Computed values

Ag2AuIn (F-43m) / DFT-r2SCAN / E$_{form}$ -0.11 eV atom⁻¹
ZnCsSb (No. 216) / DFT (LDA) / E$_{form}$ 0.06 eV atom⁻¹
MgO2 (Cmcm) / MACE-MPA-0+D3(BJ) (machine-learned potential) / E$_{form}$ -1.73 eV atom⁻¹ [experimental value: MgO2 (Pa-3): formation enthalpy -2.152 eV/atom (298 K)]
InHfSeS (No. 160) / DFT-r2SCAN / E$_{form}$ -1.18 eV atom⁻¹